Crystal; Symmetry; Method; Remark; Result; experiment
Co3In; Pm-3m; DFT (r2SCAN); -; "max. atomic moment 1.72 μB; net magnetization 1.06 T; abs(P(EF)) 17 %; energy advantage of parallel spin alignment over the best alternative arrangement 72 meV per magnetic atom"; -
Mg1 Mn1 N2; Pnma; DFT (r2SCAN); -; "max. atomic moment 2.46 μB; net magnetization 0.00 T; energy advantage of parallel spin alignment over the best alternative arrangement -27 meV per magnetic atom"; -
Ca1 Co1 In1 Si1 V4; P4/mbm; DFT (r2SCAN); the magnetic order is undecided; "max. atomic moment 2.00 μB; net magnetization 0.16 T; abs(P(EF)) 13 %"; -
Li1 Mn3 Te6 V2; P-31m; r2SCAN+rVV10; the magnetic order is undecided; "max. atomic moment 4.39 μB; net magnetization 0.00 T; abs(P(EF)) 0.00 %; energy advantage of parallel spin alignment over the best alternative arrangement -45 meV per magnetic atom"; -
Ba2 Ni1 O5 Pd1; P2_1/c; r2SCAN+U; -; "max. atomic moment 0.86 μB; net magnetization 0.00 T; energy advantage of parallel spin alignment over the best alternative arrangement -10 meV per magnetic atom"; -
Co1 Fe1 Nb2; C2/m; DFT (r2SCAN); -; "max. atomic moment 2.59 μB; net magnetization 0.25 T; energy advantage of parallel spin alignment over the best alternative arrangement -11 meV per magnetic atom"; -
Mn1 S1; P4/nmm; hybrid DFT (HSE06); -; "max. atomic moment 4.24 μB; net magnetization 0.00 T; energy advantage of parallel spin alignment over the best alternative arrangement -250.3 meV per magnetic atom"; Mn1 S1 (α, Fm-3m): ordered moment 5 μB (for Mn, low temperature, neutron diffraction)
Fe4 Ga1 S8; F-43m; DFT (r2SCAN); -; "max. atomic moment 1.75 μB; net magnetization 0.37 T; abs(P(EF)) 100 %; energy advantage of parallel spin alignment over the best alternative arrangement 7 meV per magnetic atom"; -
Ni1 Pd5; P-3m1; DFT (r2SCAN); -; "max. atomic moment 1.14 μB; net magnetization 0.37 T; abs(P(EF)) 64 %; energy advantage of parallel spin alignment over the best alternative arrangement 8 meV per magnetic atom"; -
Cs3 I5 Mn1; I4/mcm; r2SCAN+U+rVV10; the magnetic order is undecided; "max. atomic moment 4.50 μB; net magnetization 0.14 T; energy advantage of parallel spin alignment over the best alternative arrangement 0.0 meV per magnetic atom"; -
Hf1 Pd6 V1; Fm-3m; DFT (r2SCAN); -; "max. atomic moment 1.90 μB; net magnetization 0.17 T; abs(P(EF)) 62 %; energy advantage of parallel spin alignment over the best alternative arrangement 13.5 meV per magnetic atom"; -
C1 Y1; P-6m2; r2SCAN+rVV10; -; "max. atomic moment 0.08 μB; net magnetization 0.04 T; abs(P(EF)) 30 %"; -
Cr2 Si1; I4/mmm; DFT (r2SCAN); -; "max. atomic moment 1.39 μB; net magnetization 0.00 T; abs(P(EF)) 0.00 %; energy advantage of parallel spin alignment over the best alternative arrangement -24.1 meV per magnetic atom"; -
Fe3 Pd15 Th2; P4/mmm; DFT (r2SCAN); -; "max. atomic moment 3.69 μB; net magnetization 0.00 T; abs(P(EF)) 0.00 %; energy advantage of parallel spin alignment over the best alternative arrangement -10 meV per magnetic atom"; -
ordered K1.5Na0.5RuO4; C2/c; DFT (r2SCAN); -; "max. atomic moment 0.79 μB; net magnetization 0.00 T; energy advantage of parallel spin alignment over the best alternative arrangement -5 meV per magnetic atom"; -
F7 Fe1 Ni2; C222_1; r2SCAN+U; -; "max. atomic moment 4.03 μB; net magnetization 0.00 T; energy advantage of parallel spin alignment over the best alternative arrangement -46 meV per magnetic atom"; -
BaMnFe3O7; C2; hybrid DFT (HSE06); -; "max. atomic moment 3.99 μB; net magnetization 0.00 T; energy advantage of parallel spin alignment over the best alternative arrangement -233 meV per magnetic atom"; -
Fe1 La1 N3 Si1 Sr1 Ti1; P4/nmm; DFT (PBEsol); the magnetic order is undecided; "max. atomic moment 1.03 μB; net magnetization 0.10 T; abs(P(EF)) 14 %; energy advantage of parallel spin alignment over the best alternative arrangement 0.0 meV per magnetic atom"; -
Co2 Ni1; P-3m1; r2SCAN+rVV10; -; "max. atomic moment 1.92 μB; net magnetization 1.59 T; abs(P(EF)) 68 %; energy advantage of parallel spin alignment over the best alternative arrangement 58 meV per magnetic atom"; -
Co6 Cu3 Se8; P-4m2; DFT (r2SCAN); -; "max. atomic moment 2.19 μB; net magnetization 0.00 T; abs(P(EF)) 0.00 %; energy advantage of parallel spin alignment over the best alternative arrangement -120.5 meV per magnetic atom"; -
Al1 Mn1 O5 Zr1; P2_1/c; r2SCAN+U; -; "max. atomic moment 3.40 μB; energy advantage of parallel spin alignment over the best alternative arrangement -8 meV per magnetic atom"; -
IrO3F; P-1; r2SCAN+rVV10; -; "max. atomic moment 1.14 μB; net magnetization 0.00 T; abs(P(EF)) 0.00 %; energy advantage of parallel spin alignment over the best alternative arrangement -22 meV per magnetic atom"; -
Nb1 Sr1 Te5 W1; P4/nbm; DFT (r2SCAN); the magnetic order is undecided; "max. atomic moment 0.25 μB; net magnetization 0.01 T; abs(P(EF)) 4 %; energy advantage of parallel spin alignment over the best alternative arrangement 0.0 meV per magnetic atom"; -
Ba1 Co4 N2; I-4m2; DFT (r2SCAN); -; "max. atomic moment 1.53 μB; net magnetization 0.00 T; energy advantage of parallel spin alignment over the best alternative arrangement -106 meV per magnetic atom"; -